| Crystal | Symmetry | Functional | Ba 5d projected DOS at the Fermi level (states/eV per Ba atom) | Sr 4d projected DOS at the Fermi level (states/eV per Sr atom) | Rh 4d projected DOS at the Fermi level (states/eV per Rh atom) |
|---|---|---|---|---|---|
| RhMgSrBa | R3m | r²SCAN+rVV10 | 0.62 | 0.58 | 0.36 |